Computed values

Zr4TeSSe6 [Pm]
functional: rev-vdW-DF2
volume: 26.1 Å³/atom